Simulation summary

| Crystal | Space group | Method | Volume [Å3/atom] |
|---|---|---|---|
| hexagonal Ba₃AlN₃ | P6₃/m | PET-OMat-S+D3(BJ) (machine-learned potential) | 22.8 |